We ran r²SCAN on BaAuInO4 (Pnna) and found that its magnetic moment per atom is 0.00 μ_B/atom.
We ran r²SCAN on Rb3CoO2 (Pnma) and found that its magnetic moment per atom is 0.00 μ_B/atom.
When tetragonal Pd6NiSb (P4/nmm) is calculated with r²SCAN (remark: the magnetic order is undecided), the magnetic moment per atom is 0.00 μ_B/atom.
When tetragonal CuPd2Ni (P4/mmm) is calculated with r²SCAN, the magnetic moment per atom is 0.35 μ_B/atom.
We ran PBEsol+DMFT at 600 K with a fixed double counting, paramagnetic on tetragonal PdCoGe (P4/nmm) and found that its paramagnetic DMFT band gap is 0.0 eV, its m*/m_band (DMFT) is 1.73, its γ_DMFT per f.u. is 13.5 mJ/(mol K²), its largest DMFT instantaneous on-site magnetic moment (z component) is 1.46 μ_B and its largest PM-state long-lived site magnetic moment along one axis calculated with DMFT is 0.52 μ_B.
When cubic InCr2Ti (Fm-3m) is calculated with r²SCAN, the magnetic moment per atom is 0.25 μ_B/atom.
When triclinic Ru7La3 (P-1) is calculated with r²SCAN, the V/N is 19.7 Å³ per atom.
We ran r²SCAN on Al2W3N6 (Cm) and found that its bulk modulus B is 302 GPa.
When monoclinic HgAs2S4 (P2_1/c) is calculated with r²SCAN, the V/N is 25.9 Å³ per atom.
When CoFeSe3 (Pmn21) is calculated with r2SCAN+rVV10, the magnetic moment per atom is 0.00 μ_B/atom.
When a (001)-oriented surface of tetragonal InVO4 (indium orthovanadate) (I4_1/a) is calculated with GGA-PBEsol, the E_vac − E_VBM is 7.80 eV.
We ran GGA-PBEsol on a (111)-oriented surface of orthorhombic Mn2C (Pnnm) and found that its work function φ is 4.98 eV.